Simulation summary

PW91 run on Au2Cu3(001) slab (space group C2/m, #12), film thickness 5.6 Å finished: density of states within about 0.2 eV of the Fermi level = 0.360 states/eV per atom
DFT (r2SCAN) run on Al2LiRh(110) slab (space group Fm-3m, #225), film thickness 8.5 Å finished: density of states within about 0.2 eV of the Fermi level = 0.412 states/eV per atom
DFT (PBEsol) run on Cu3Sn, (0001)-oriented film, ca. 9 Å thick finished: density of states within about 0.2 eV of the Fermi level = 0.286 states/eV per atom
DFT (r2SCAN) run on GaIn3Te4(010) slab (space group P-1, #2), film thickness 13.9 Å finished: density of states within about 0.2 eV of the Fermi level = 0.243 states/eV per atom
DFT (PBEsol) run on Y3Au2, (100) film, about 8 Å thick, with Pt for the outermost Au finished: density of states within about 0.2 eV of the Fermi level = 1.064 states/eV per atom
DFT (LDA) run on GeSiTi2 (space group C2/m, #12) finished: density of states within about 0.2 eV of the Fermi level = 0.543 states/eV per atom
DFT (PBE) run on GaRu3(0001) slab (space group P63/mmc, #194), film thickness 10.8 Å finished: density of states within about 0.2 eV of the Fermi level = 1.298 states/eV per atom
DFT (PBE) run on tetragonal Al3Zr(100) slab, film thickness 4.0 Å finished: density of states within about 0.2 eV of the Fermi level = 0.686 states/eV per atom
DFT (r2SCAN) run on SiTi(100) slab (space group Cmmm, #65), film thickness 7.3 Å finished: density of states within about 0.2 eV of the Fermi level = 0.627 states/eV per atom
DFT (PBEsol) run on LaNiSiZn (space group Cmmm, #65) finished: density of states within about 0.2 eV of the Fermi level = 0.777 states/eV per atom
DFT (LDA) run on MoAl2 (space group Cmmm), (010) surface, 12.1 Å film finished: density of states within about 0.2 eV of the Fermi level = 0.956 states/eV per atom
DFT (PBEsol) run on Al2CS(11-20) slab (space group R-3m, #166), film thickness 8.0 Å (remark: doubtful) finished: density of states within about 0.2 eV of the Fermi level = 0.072 states/eV per atom
LDA+SOC run on MoReS2Se2 (space group Cm, #8), 2D sheet, 2-layer finished: density of states within about 0.2 eV of the Fermi level = 0.452 states/eV per atom
DFT (r2SCAN) run on PbTh, (11-20)-oriented film, ~9 Å thick, outermost Pb replaced by In finished: density of states within about 0.2 eV of the Fermi level = 1.036 states/eV per atom
DFT (PBE) run on HfNbCN (space group R3m), (11-20) surface, 6.4 Å film (remark: doubtful) finished: density of states within about 0.2 eV of the Fermi level = 0.468 states/eV per atom
DFT (PBE) run on TaW2MoN4 (space group P3m1), (11-20) surface, 7.2 Å film finished: density of states within about 0.2 eV of the Fermi level = 0.600 states/eV per atom
DFT (LDA) run on Sb2SiZn(11-20) slab (space group P3m1, #156), film thickness 6.5 Å finished: density of states within about 0.2 eV of the Fermi level = 0.459 states/eV per atom
PBE+D3(BJ) run on As3Sn4(10-11) slab (space group R-3m, #166), film thickness 3.5 Å (remark: doubtful) finished: density of states within about 0.2 eV of the Fermi level = 0.352 states/eV per atom
DFT (LDA) run on HfZr2N3 (space group Immm), (010) surface, 4.5 Å film finished: density of states within about 0.2 eV of the Fermi level = 0.422 states/eV per atom
DFT (LDA) run on AuNa2(101) slab (space group I4/mcm, #140), film thickness 8.7 Å (remark: doubtful) finished: density of states within about 0.2 eV of the Fermi level = 0.322 states/eV per atom
DFT (PBE) run on CrMn3Te4(10-10) slab (space group P-3m1, #164), film thickness 10.7 Å (remark: not the ground state) finished: density of states within about 0.2 eV of the Fermi level = 0.685 states/eV per atom, spin polarisation near the Fermi level = -1.15 %, largest spin moment on one atom = 3.786 μB
DFT (r2SCAN) run on GeHgSb2 (space group R3m, #160) finished: density of states within about 0.2 eV of the Fermi level = 0.295 states/eV per atom, mean Fermi velocity = 5.081 10⁵ m/s
PW91 run on In3Ni2(10-10) slab (space group P-3m1, #164), film thickness 11.5 Å finished: density of states within about 0.2 eV of the Fermi level = 0.518 states/eV per atom
DFT (LDA) run on HfRu, (110)-oriented film, ca. 11 Å thick finished: density of states within about 0.2 eV of the Fermi level = 0.598 states/eV per atom
DFT (r2SCAN) run on W(110) slab (space group Im-3m, #229), film thickness 6.7 Å finished: density of states within about 0.2 eV of the Fermi level = 0.779 states/eV per atom
r2SCAN+D3(BJ) run on 4H-Ag(0001) slab (space group P63/mmc, #194), film thickness 16.4 Å finished: density of states within about 0.2 eV of the Fermi level = 0.279 states/eV per atom
DFT (PBEsol) run on Ni2TlS2 (space group I4/mmm), (101) surface, 3.6 Å film finished: density of states within about 0.2 eV of the Fermi level = 0.610 states/eV per atom
DFT (PBEsol) run on Bi, (11-20)-oriented film, ~9 Å thick, outermost Bi replaced by In finished: density of states within about 0.2 eV of the Fermi level = 0.695 states/eV per atom
DFT (PBE) run on Au3Na2, (100)-oriented film, ca. 7 Å thick (remark: doubtful) finished: density of states within about 0.2 eV of the Fermi level = 0.376 states/eV per atom
DFT (PBE) run on AsTi(11-20) slab (space group P63/mmc, #194), film thickness 9.1 Å finished: density of states within about 0.2 eV of the Fermi level = 0.800 states/eV per atom
DFT (PBE) run on PdSbSc, (110)-oriented film, thickness t ≈ 9 Å (ordered-cell indices), Ga substitution at the outermost Sb sites finished: density of states within about 0.2 eV of the Fermi level = 0.552 states/eV per atom
DFT (PBEsol) run on PtSi2Ti(010) slab (space group Pmn21, #31), film thickness 10.9 Å finished: density of states within about 0.2 eV of the Fermi level = 0.553 states/eV per atom